First-principles data

La4InSbS9 (P41212) / HSE06, corrected for spin-orbit coupling / calculated bandgap energy 3.17 eV; vs expt.: optical gap = 2.07 eV